First-principles data

According to DD-r2SCANH with spin-orbit coupling, CaSn(BO3)2 in R-3 has a difference between the lowest direct and fundamental band gaps (E_dir − E_g) in DD-r2SCANH of 0.37 eV.
According to DD-r2SCANH with spin-orbit coupling, BaMg(CO3)2 (barium magnesium carbonate) in P6_3/m, No. 176 has a difference between the lowest direct and fundamental band gaps (E_dir − E_g) in DD-r2SCANH of 0.00 eV.